DFT results

[HSE06 on r2SCAN geometries] a-GaZnO (Ga:Zn = 1:2), Zn atom (neighbours O at 1.96, 2.06, 2.09 and 2.23 Å; nearest metal Zn at 2.72 Å; 5.21 Å from the defect) at an O vacancy holding one H (charge 0; as H on metal; the missing O was bonded to 2 Ga and 1 Zn; nearest metals Zn at 1.6 Å, Ga at 2.0 Å, Ga at 2.6 Å, Ga at 3.2 Å and Zn at 3.2 Å) (remark: a learned potential made the glass; it may ionize in a larger cell; this form is never the stable one in HSE06): Ns↑ − Ns↓ in the atom's PAW sphere = 0.036 electrons, p-electron spin moment of the atom within its PAW sphere = 0.041 electrons, d contribution to the atomic spin moment inside the PAW sphere = 0.018 electrons
[r²SCAN] a-InGaZnO4 obtained at a quenching rate of 270 K ps⁻¹, H atom (neighbours Zn at 1.69 Å (which has 4 O), In at 1.94 Å (5 O); nearest O at 2.39 and 2.48 Å) at an O vacancy with one H 3.0 Å away (charge 0; as H on metal; the missing O was bonded to 1 In, 1 Ga and 1 Zn; the metals nearest to the vacant site are Zn at 1.7 Å, In at 2.1 Å, Ga at 2.5 Å, Zn at 3.2 Å and Zn at 3.5 Å) (remark: a learned potential made the glass; this form is never the stable one in HSE06): Ns↑ − Ns↓ in the atom's PAW sphere = 0.003 electrons
[HSE06 on r2SCAN geometries] amorphous indium gallium zinc oxide with an atomic ratio of In:Ga:Zn = 3:1:1, In atom (neighbours O at 2.14, 2.17, 2.24, 2.26 and 2.28 Å; H at 1.83 Å; nearest metal Ga at 3.01 Å; 1.83 Å from the defect) at an O vacancy holding one H (charge 0; as H on metal; the missing O was bonded to 3 In; nearest metals In at 2.0 Å, In at 2.1 Å, In at 2.1 Å, Ga at 3.5 Å and In at 3.8 Å) (remark: a learned potential made the glass; it may ionize in a larger cell; this form is never the stable one in HSE06): Ns↑ − Ns↓ in the atom's PAW sphere = 0.006 electrons, p-electron spin moment of the atom within its PAW sphere = 0.007 electrons, d contribution to the atomic spin moment inside the PAW sphere = 0.004 electrons
[r²SCAN] amorphous indium gallium zinc oxide with an atomic ratio of In:Ga:Zn = 2:1:1, In atom (neighbours O at 2.02, 2.08, 2.20 and 2.24 Å; H at 2.28 Å; nearest metal In at 3.03 Å; 2.13 Å from the defect) at an O vacancy holding one H (charge 0; as H on metal; the missing O was bonded to 3 In and 1 Zn; nearest metals In at 2.0 Å, In at 2.1 Å, In at 2.4 Å, Zn at 2.5 Å and Zn at 3.5 Å) (remark: a learned potential made the glass; it may ionize in a larger cell; this form is never the stable one in HSE06): Ns↑ − Ns↓ in the atom's PAW sphere = 0.031 electrons, p-electron spin moment of the atom within its PAW sphere = 0.026 electrons, d contribution to the atomic spin moment inside the PAW sphere = 0.008 electrons
[r²SCAN] amorphous indium gallium zinc oxide with an atomic ratio of In:Ga:Zn = 4:2:3, Zn atom (neighbours O at 1.91, 1.95 and 2.09 Å; H at 1.68 Å; nearest metal In at 3.03 Å; 1.68 Å from the defect) at an O vacancy holding one H (charge 0; as H on metal; the missing O was bonded to 1 In, 1 Ga and 2 Zn; nearest metals Zn at 1.8 Å, Ga at 1.9 Å, Zn at 2.1 Å, In at 2.6 Å and Zn at 3.3 Å) (remark: a learned potential made the glass; it may ionize in a larger cell; this form is never the stable one in HSE06): Ns↑ − Ns↓ in the atom's PAW sphere = 0.001 electrons, p-electron spin moment of the atom within its PAW sphere = 0.007 electrons, d contribution to the atomic spin moment inside the PAW sphere = 0.005 electrons
[HSE06 on r2SCAN geometries] a-GaZnO (Ga:Zn = 1:5), Zn atom (neighbours O at 1.96, 1.97 and 2.22 Å; nearest metal Zn at 2.60 Å; 2.19 Å from the defect) with the most spin in its sphere at an O vacancy holding one H (charge 0; as H on metal; the missing O was bonded to 4 Zn; nearest metals Zn at 1.9 Å, Zn at 1.9 Å, Zn at 2.2 Å, Zn at 2.7 Å and Zn at 2.9 Å) (remark: a learned potential made the glass; it may ionize in a larger cell; this form is never the stable one in HSE06): Ns↑ − Ns↓ in the atom's PAW sphere = 0.082 electrons, p-electron spin moment of the atom within its PAW sphere = 0.056 electrons, d contribution to the atomic spin moment inside the PAW sphere = 0.008 electrons
[LAK on r2SCAN geometries] amorphous indium gallium zinc oxide with an atomic ratio of In:Ga:Zn = 1:2:1, In atom (neighbours O at 2.18, 2.19, 2.19, 2.22, 2.23 and 2.23 Å; nearest metal Ga at 3.12 Å; 3.92 Å from the defect) at an O vacancy with one H 3.8 Å away (charge 0; as H on metal; the missing O was bonded to 1 In and 2 Ga; the metals nearest to the vacant site are In at 1.5 Å, Ga at 1.8 Å, Zn at 2.3 Å, Ga at 2.8 Å and Zn at 3.7 Å) (remark: a learned potential made the glass; this form is never the stable one in HSE06): Ns↑ − Ns↓ in the atom's PAW sphere = -0.001 electrons, p-electron spin moment of the atom within its PAW sphere = -0.001 electrons, d contribution to the atomic spin moment inside the PAW sphere = 0.000 electrons
[HSE06 on r2SCAN geometries] amorphous indium gallium zinc oxide with an atomic ratio of In:Ga:Zn = 2:3:1, O atom (neighbours Ga at 1.86 Å (which has 3 O), Ga at 1.87 Å (4 O), In at 2.18 Å (5 O); 2.92 Å from the defect) at an O vacancy with one H 2.3 Å away (charge 0; as H on metal; the missing O was bonded to 2 Ga and 1 Zn; the metals nearest to the vacant site are Ga at 1.6 Å, Zn at 2.6 Å, Ga at 2.9 Å, Zn at 3.4 Å and Ga at 3.4 Å) (remark: a learned potential made the glass; this form is never the stable one in HSE06): Ns↑ − Ns↓ in the atom's PAW sphere = 0.010 electrons, p-electron spin moment of the atom within its PAW sphere = 0.051 electrons